{"formula": "Zr3RuRh2(10-10)", "sg": "P-3m1", "case": "8.0 Å thick", "xc": "DFT-r2SCAN", "WF [eV]": 3.63}
{"formula": "CaMg4La5", "sg": "P4/mmm", "case": "(110) surface, 8.3 Å film", "xc": "DFT-r2SCAN", "WF [eV]": 3.13}
{"formula": "Y4ZnAl(1 0 1)", "sg": "P4/mmm", "case": "10.1 Å thick", "xc": "DFT (LDA)", "WF [eV]": 3.12}
{"formula": "LaAuN(1 0 0)", "sg": "P4/nmm", "case": "3.6 Å thick", "xc": "TM", "WF [eV]": 2.14}